Al4 In2 N3 P3 (Cm), substitutional Se impurity at the P site (SeP) (next to 2 Al and 2 In), 16.7% Se
functional: PBEsol
average DOS within approximately ±0.4 eV of the Fermi level: 0.154 states/eV per atom

B4 Fe3 Mn1 (Pmm2), neutral interstitial O (O_{i}), 32-atom cell
functional: HSE06
average DOS within approximately ±0.4 eV of the Fermi level: 0.214 states/eV per atom
spin polarisation near the Fermi level: -20.12 %
total magnetization of the cell: 38.98 μ_B
highest spin magnetic moment among all atomic sites: 2.886 μ_B

C2 Ge5 Si1 (Pm)
functional: r2SCAN
average DOS within approximately ±0.4 eV of the Fermi level: 0.048 states/eV per atom
enthalpy of mixing ΔH_mix from the Pmmn end members CSi3 and CGe3: 2.084 meV per atom

B2 IrAl (Pm-3m)
functional: MS0
average DOS within approximately ±0.4 eV of the Fermi level: 0.342 states/eV per atom

Mo1 Rh11 Ti4 (P4/mmm), middle pair
functional: HSE12s
average DOS within approximately ±0.4 eV of the Fermi level: 0.635 states/eV per atom

Mn1 Pd14 W1 (P4/mmm), neutral Pd vacancy (VPd) (site 3 of 5), 32-atom cell
functional: r²SCAN+rVV10
average DOS within approximately ±0.4 eV of the Fermi level: 0.981 states/eV per atom
spin polarisation near the Fermi level: -3.79 %
total magnetization of the cell: 9.35 μ_B
highest spin magnetic moment among all atomic sites: 4.236 μ_B

Pd2 Sn1 Sr5 (Fmmm)
functional: rev-vdW-DF2
average DOS within approximately ±0.4 eV of the Fermi level: 0.554 states/eV per atom

Ca2 Mg1 Pt4 Sn3 (P-4m2), neutral Sn interstitial (Sn_{i}), 30-atom cell
functional: HSE12s
average DOS within approximately ±0.4 eV of the Fermi level: 0.354 states/eV per atom